DFT results

substrate-free ultrathin HfO2 film (polar orthorhombic Pmn21 parent phase, (010) orientation, 4 cation layers), indexed on a 3.4 × 5.1 × 3.8 Å cell, bare | r2SCAN+rVV10 (remark: not checked against measurements) | surface stress along the cell's 5.09 Å edge (positive if tensile): 2.14 N/m | surface stress perpendicular to the cell's 5.09 Å edge (positive if tensile): 2.68 N/m | magnitude of the shear surface stress along the cell's 5.09 Å edge: 2.54 N/m